Computed values

| Compound | Symmetry | System | Method | Result |
|---|---|---|---|---|
| trigonal YDyO2S | P3m1, no. 156 | temperature: 300 | Boltzmann equation in r2SCAN | isotropic average of the lattice thermal conductivity tensor at 300 K (Boltzmann transport, r2SCAN meta-GGA) 14.20 W/(m K); minimum over directions of the r2SCAN lattice thermal conductivity (LTC) at 300 K 10.4 W/(m K); κL,max/κL,min at 300 K (r2SCAN, BTE) 1.54; mean phonon Γ/ω at 300 K (r2SCAN BTE) 1.10 %; Wigner coherence term as a fraction of the total lattice thermal conductivity at 300 K (r2SCAN, Boltzmann transport) 1.00 % |
| tetragonal TlPd5Te | P4/mmm, no. 123 | - | r2SCAN+rVV10 | ΔEf -0.20 eV atom⁻¹ |
| Sr4Si4C3 | P21 | - | r2SCAN | net spin moment 0.00 μ_B/atom |
| cubic ordered Sr0.25Ca0.75Cl2 | Pm-3m, no. 221 | - | r2SCAN | density 2.62 g cm⁻³; formation energy with respect to competing phases 40 meV atom⁻¹; energy of cohesion 4.26 eV atom⁻¹ |